{"formula": "clean (10-10) surface of GaN", "case": "surface Ga atom (bonded to 3 N, and to N of the adsorbate; level with the adsorbate-free surface's top heavy atom) beside reacted SiH3(NiPr2) (split into C6H16NSi (on Ga and N) and H (on Ga)), adsorption density 1.01 nm⁻²", "xc": "r²SCAN ΔSCF on r²SCAN+rVV10 geometries", "remark": "its lab check passed, but had no case like this; other products may be lower", "binding energy offset of the gallium 2p3/2 photoemission peak from the substrate's own peak [eV]": 0.43, "initial-state contribution to the substrate-referenced gallium 2p3/2 binding-energy shift [eV]": 0.38, "final-state component of the Ga 2p3/2 CLS (referenced to the substrate line) [eV]": 0.05}
{"formula": "bare β-Ga2O3(010)", "case": "surface Ga atom (bonded to 3 O, and to F of the adsorbate; 0.1 Å below the adsorbate-free surface's top heavy atom) beside reacted SiF4 (split into F3Si (on Ga and O) and F (on Ga)), coverage 0.73 per nm²", "xc": "r²SCAN ΔSCF on r²SCAN+rVV10 geometries", "remark": "its lab check passed, but had no case like this; the surface is metastable, as it has a lower form; other products may be lower", "binding energy offset of the gallium 2p3/2 photoemission peak from the substrate's own peak [eV]": 0.16, "initial-state contribution to the substrate-referenced gallium 2p3/2 binding-energy shift [eV]": -0.05, "final-state component of the Ga 2p3/2 CLS (referenced to the substrate line) [eV]": 0.21}
{"formula": "bare In0.5Ga0.5As(110)", "case": "surface Ga atom (bonded to 2 As, and to O of the adsorbate; 0.8 Å below the adsorbate-free surface's top heavy atom) beside adsorbed atomic O, coverage 0.69 per nm²", "xc": "HSE06 ΔSCF on r²SCAN+rVV10 geometries", "remark": "its lab check passed, but had no case like this; the alloy is an ordered stand-in; a bond of the surface opens", "binding energy offset of the gallium 2p3/2 photoemission peak from the substrate's own peak [eV]": 0.31}